We ran r²SCAN+D3(BJ)-ATM on a (111)-oriented cubic Pd₆Zn₂B surface (space group Fm-3m) (9.1-Å-thick slab) and found that its work function Φ is 4.73 eV.
We ran PBEsol on a neutral missing Ta atom in orthorhombic TaIrSi (space group Pnma) (24-atom cell, chemical potentials of the pure elements) and found that its formation energy E_f is 3.12 eV.